## rock-salt silicon carbide
GFN1-xTB (tight binding) results
energy difference ΔE with respect to the R3m phase: 169.7 meV per atom

## monoclinic TaNb<sub>2</sub>TiC<sub>4</sub> [P2/m], +0.8% biaxial strain parallel to (010)
r²SCAN results
mean density of states in a window of roughly ±0.2 eV centred on E<sub>F</sub>: 0.333 states/eV per atom
energy relative to the unstrained structure: 2.782 meV per atom
mean in-plane stress (negative in compression): 5.088 GPa

## InGaSe2, sheet, +1.6% uniaxial strain along a shortest lattice vector
HSE03 results
computed band gap: 1.93 eV

## Ge<sub>2</sub>SeTe, two-dimensional structure, in-plane ε<sub>xx</sub> = ε<sub>yy</sub> = +1.5%
DFT-LDA results
E<sub>vac</sub> − E<sub>VBM</sub>: 4.50 eV

## monoclinic Sn<sub>2</sub>SeTe [Cm], ε_[001] = -0.75%, uniaxial
GGA-PBEsol results
lattice constant a: 13.71 Å
unit-cell edge length b: 6.133 Å
lattice constant c: 8.580 Å
density ρ: 6.458 g/cc
mean NN distance: 2.988 Å
minimum first-shell distance around Te: 3.068 Å

## trigonal GeSi<sub>9</sub>C<sub>2</sub> [P3m1], +2.25% (0001) biaxial strain, out-of-plane dimension fixed
GGA-PBE results
mean NN distance: 2.188 Å
minimum first-shell distance around Ge: 2.360 Å
longest Ge bond length in the first coordination shell: 2.432 Å

## tetragonal Fe<sub>2</sub>Ba<sub>3</sub>O<sub>5</sub>Se [P4/mmm], lattice fixed to that of Ba<sub>3</sub>Fe<sub>2</sub>O<sub>5</sub>Te
r²SCAN+rVV10 results
net magnetization: 0.85 μB per atom

## hexagonal ZrSiC<sub>2</sub> [P6<sub>3</sub>mc]
HSE06@PBE results
computed minimum direct energy gap: 1.347 eV

## Hf3S5Te, sheet, +1.5% biaxial strain in its plane
GGA-PBE results
remark: without LO-TO splitting
highest Γ-point phonon frequency: 304 cm⁻¹

## tetragonal Mg<sub>2</sub>Li<sub>2</sub>CS [P4mm]
GGA-PBEsol results
remark: doubtful
reciprocal of the direction-averaged inverse hole effective mass: 1.589 m₀

## monoclinic Ge<sub>4</sub>S<sub>5</sub>TeSe<sub>2</sub> [Cm]
PET-OMat-S (machine-learned potential) results
remark: without LO-TO splitting
highest Γ-point phonon frequency: 318 cm⁻¹

## trigonal AlScN<sub>2</sub> [P3m1]
HSE results
computed band gap: 4.53 eV